Simulation summary

reduced-density amorphous InGaZnO<sub>4</sub> (ρ = 4.75 g cm⁻³), O atom (bonded to 2 In, 1 Ga and 1 Zn; 3.47 Å from the defect) at an O vacancy holding one H (charge -1; as H on metal; the missing O was bonded to 2 In and 1 Ga; nearest metals Ga at 1.9 Å, In at 2.0 Å, In at 2.2 Å, Zn at 3.3 Å and Zn at 3.4 Å) | LAK on r2SCAN geometries (remark: such values missed their lab check; a learned potential made the glass; the structure isn't a minimum in HSE06; metals trap two of the electrons, and in HSE06 such forms are almost never as stable as charge +1) | ¹⁷O quadrupolar coupling constant C_Q -3.43 MHz